First-principles data

NiCu7 in No. 10, neutral copper vacancy (site 2 of 5), 32-atom supercell, Ni-rich conditions; r²SCAN; formation energy E_f: 1.23 eV
Pt9Sn2Sb in No. 123; r²SCAN; N(E) within ~0.4 eV of EF: 0.423 states/eV per atom
U2N2Te in No. 139; HSEsol; magnetic moment: 0.80 μB/atom
AgInTe2 in No. 156; GGA-PBEsol; heat of formation: -0.16 eV atom⁻¹; vs measured: AgInTe2 (I-42d): formation enthalpy -123 kJ/mol
In2Ga5As2Sb5 in No. 44, neutral arsenic-on-antimony antisite (next to 4 Ga), 28-atom cell, μi = μi(pure element); WC (remark: doubtful: it includes the strain energy of another functional's geometry); formation energy E_f: -0.24 eV
AgIr2Cu21 in No. 10; PET-MAD-S 1.6 (machine-learned potential); bulk modulus B: 146 GPa
Hf2O (010) surface in No. 58, 8.5 Å thick; N12-SX (remark: doubtful: it includes the strain energy of another functional's geometry); surface energy: 3.05 J/m²
Pt2B in P63/mmc, Li substituting for Pt, 6.25% Li; HSE; N(E) within ~0.4 eV of EF: 0.344 states/eV per atom
Sc9Hf6As2N10 in No. 8, dopants on mutually distant sites; r²SCAN (remark: doubtful); E_int of the pair (< 0 for attraction): -0.582 eV
alpha-Ga2O3 (0001) surface in No. 167, 4.5 Å thick; HSE06@PBE; computed band gap: 4.01 eV; vs measured: bulk Ga2O3 (α, corundum, R-3c): band gap 5.1 eV
LaZnRhGe2 (100) surface in No. 119, 4.2 Å thick; optB88-vdW; workfunction: 3.70 eV
Fe13Ge3 in Pm-3m; DFT-LDA; N(E) within ~0.4 eV of EF: 1.015 states/eV per atom; spin polarization near EF: -11.77 %; max. atomic spin moment ms: 2.412 Bohr magnetons